At the ωB97M(2) with measured sublimation enthalpies level, the reaction W(CH3)6(g) + 3 chd(g) → W(s) + 3 C6H6(g) + 6 CH4(g) (chd: 1,3-cyclohexadiene) (remark: the same calculation in ωB97M-V missed its lab check) shows a reaction enthalpy ΔH at T = 298 K of -7.91 eV.